First-principles data

A pair made of Zn incorporated on the Ga sublattice and a F interstitial in wurtzite gallium nitride (charge -1, Cs symmetry) was studied in PBEsol at r²SCAN's lattice, where its F-Zn bond distance at the defect site equals 1.976 Å.